First-principles data

| Compound | Functional | Remark | Result |
|---|---|---|---|
| rhombohedral RbDyO2 (10-14)/tetragonal Ga2Te5 (121) junction, fit 2 | r²SCAN+rVV10 | - | separation work 0.603 J/m²; d_min (film–substrate) 1.81 Å; potential step due to the interface dipole -1.37 eV |
| hexagonal MoS2 (0001)/tetragonal BaTiO3 (100) junction | r²SCAN+rVV10 | - | separation work 0.530 J/m²; d_min (film–substrate) 2.83 Å; potential step due to the interface dipole -0.284 eV |
| Im-3m Ta(110) on F-43m BeTe(110) | r²SCAN+rVV10 | this method failed a lab check: work of separation | separation work 2.01 J/m² |
| Mo(110) on HfO2(110) (polar orthorhombic hafnia structure) | r²SCAN+rVV10 | this method failed a lab check: a work of adhesion's change between two substrates | ideal work of separation (W_sep) 1.98 J/m²; Wad (capped at 2γ_metal) 1.98 J/m²; wetting angle 114 ° |
| tetragonal Sn (101)/MAX-phase Ti2AlN (0001) junction, fit 2 | r²SCAN+rVV10 | - | separation work 3.17 J/m²; d_min (film–substrate) 2.82 Å; V_CPD -0.769 eV |
| hexagonal C (0001)/orthorhombic AlTaO4 (010) junction | r²SCAN+rVV10 | this method failed a lab check: work of separation | separation work 0.396 J/m² |
| tetragonal YSi2 (103)/zircon-type ZrSiO4 (110) junction | r²SCAN+rVV10 | this method failed a lab check: work of separation | separation work 0.744 J/m² |
| α-W (110)/orthorhombic CrB (010) junction | r²SCAN+rVV10 | - | separation work 6.01 J/m²; d_min (film–substrate) 2.10 Å; V_CPD 0.0147 eV |
| bcc Ra (110)/tetragonal CrO2 (100) junction | r²SCAN+rVV10 | - | separation work 3.50 J/m²; d_min (film–substrate) 2.47 Å; V_CPD -4.12 eV |
| tetragonal BaZrN2 (001)/trigonal TiS2 (0001) junction | r²SCAN+rVV10 | - | separation work 1.03 J/m²; d_min (film–substrate) 3.20 Å; potential step due to the interface dipole -3.98 eV |
| defect chalcopyrite ZnAl2Se4 (100)/cubic Si (100) junction | r²SCAN+rVV10 | - | separation work 1.26 J/m²; d_min (film–substrate) 2.29 Å; potential step due to the interface dipole 1.05 eV |
| orthorhombic Ti9Se2 (010)/fluorite-type DyH2 (110) junction | r²SCAN+rVV10 | - | separation work 1.55 J/m²; d_min (film–substrate) 1.97 Å; V_CPD 2.18 eV |
| rock-salt MgO (100)/hexagonal YCuO2 (11-20) junction | r²SCAN+rVV10 | - | separation work 1.06 J/m²; d_min (film–substrate) 2.26 Å; potential step due to the interface dipole 0.323 eV |
| cubic TmAu (111)/L12 CuAu3 (111) junction | r²SCAN+rVV10 | - | separation work 3.03 J/m²; d_min (film–substrate) 2.73 Å; V_CPD -2.50 eV |
| trigonal SnSe2 (0001)/trigonal La2O3 (0001) junction | r²SCAN+rVV10 | - | separation work 0.419 J/m²; d_min (film–substrate) 3.38 Å; potential step due to the interface dipole -0.0296 eV |
| TiSi2 (010) (Cmcm)/cubic NbN (100) junction | r²SCAN+rVV10 | - | separation work 2.65 J/m²; d_min (film–substrate) 1.86 Å; V_CPD 1.11 eV |
| I4/mmm WSi2(001) on Fm-3m NaF(100), fit 2 | r²SCAN+rVV10 | this method failed a lab check: work of separation | separation work 0.411 J/m² |
| L10 NbIr (101)/monoclinic Ga2O3 (100) junction | r²SCAN+rVV10 | this method failed a lab check: work of separation | separation work 1.85 J/m² |
| body-centered tetragonal In (001)/hexagonal Ni3N (0001) junction, fit 3 | r²SCAN+rVV10 | - | separation work 2.85 J/m²; d_min (film–substrate) 2.51 Å; V_CPD -1.17 eV |
| cubic BaO (100)/tetragonal BaMoO4 (112) junction, fit 2 | r²SCAN+rVV10 | - | separation work 0.631 J/m²; d_min (film–substrate) 2.51 Å; potential step due to the interface dipole -1.13 eV |
| orthorhombic LaScO3 (100)/cubic CuBr (110) junction | r²SCAN+rVV10 | - | separation work 1.05 J/m²; d_min (film–substrate) 1.86 Å; potential step due to the interface dipole 0.198 eV |
| tetragonal Sn (100)/hexagonal Cr2AlC (10-10) junction, fit 3 | r²SCAN+rVV10 | - | separation work 1.56 J/m²; d_min (film–substrate) 2.60 Å; V_CPD -0.385 eV |
| Pnma Ca3SiO(001) on F-43m InSb(110) | r²SCAN+rVV10 | - | separation work 1.25 J/m²; d_min (film–substrate) 2.77 Å; potential step due to the interface dipole -2.16 eV |
| trirutile MgSb2O6 (100)/tetragonal LaOF (001) junction | r²SCAN+rVV10 | - | separation work 1.70 J/m²; d_min (film–substrate) 1.99 Å; potential step due to the interface dipole 1.53 eV |
| hexagonal PtSn (10-11)/monoclinic Ga2O3 (100) junction | r²SCAN+rVV10 | this method failed a lab check: work of separation | separation work 0.764 J/m² |
| bcc Cr (111)/rhombohedral Bi2Te2S (0001) junction | r²SCAN+rVV10 | this method failed a lab check: work of separation | separation work 1.77 J/m² |
| cubic BaSnO3 (100)/cubic Ge (110) junction, fit 4 | r²SCAN+rVV10 | - | separation work 1.33 J/m²; d_min (film–substrate) 1.81 Å; potential step due to the interface dipole -0.837 eV |
| P-3m1 SrZn2P2(0001) on R-3c Al2O3(0001) | r²SCAN+rVV10 | - | separation work 1.12 J/m²; d_min (film–substrate) 2.03 Å; potential step due to the interface dipole 0.219 eV |
| tetragonal ZrH2 (112)/orthorhombic GeAsSe (001) junction | r²SCAN+rVV10 | this method failed a lab check: work of separation | separation work 1.11 J/m² |
| monoclinic CuAl (001)/tetragonal SnO (001) junction | r²SCAN+rVV10 | this method failed a lab check: work of separation | separation work 1.03 J/m² |
| face-centered cubic Ag (100)/sodalite-type Ca4Al6O13 (100) junction, fit 2 | r²SCAN+rVV10 | this method failed a lab check: work of separation | separation work 0.553 J/m² |
| orthorhombic ZrGeTe4 (010)/sulvanite-type Cu3VSe4 (110) junction | r²SCAN+rVV10 | - | separation work 0.415 J/m²; d_min (film–substrate) 2.56 Å; potential step due to the interface dipole 0.0897 eV |